Calculated properties

- CH2OH adsorbed on Cu(111): r2SCAN+rVV10//rev-vdW-DF2 (remark: the same calculation in rev-vdW-DF2 missed its lab check) formation energy taking CH4(g), H2O(g) and H2(g) as reference states 1.76 eV
- RuHCl3 adsorbed on Al-terminated RuAl(100): rev-vdW-DF2 (remark: this method missed its lab check) E_f [reference phases: Ru(s), HCl(g), H2(g)] -4.19 eV
- TaN (tantalum mononitride) (P-6m2), random distribution of Si on the Ta sublattice, c = 5.9/100 per lattice site, or 12% relative to Ta sites only: r2SCAN on PBEsol geometries approximate Ta share of the projected DOS at the Fermi level 84 %, approximate N share of the projected DOS at the Fermi level 13 %, approximate Si share of the projected DOS at the Fermi level 3 %
- amorphous SiO2 with a surface Si-CH3 density of 4.1 nm⁻², etch step (*O)3Si(CH3) + HF(g) + HF(g) → (*O)2SiF(CH3) + *OH + HF(g) (HF breaking the Si-O back bond, with a second HF as the proton's relay), reaction site: Si, initial bonds to O: 1.62, 1.64 and 1.67 Å, to C: 1.85 Å, bond broken: 1.62 Å, cell area: 1.45 nm²: HSE06-D3(BJ)//r2SCAN+rVV10 (remark: one patch of a glass that a learned potential made; one site of one small amorphous model) calculated E_gap (thin slab, incl. surface states, before reaction) 6.96 eV, highest occupied orbital energy of the initial slab on the absolute vacuum scale -7.94 eV, lowest unoccupied orbital energy of the initial slab on the absolute vacuum scale -0.98 eV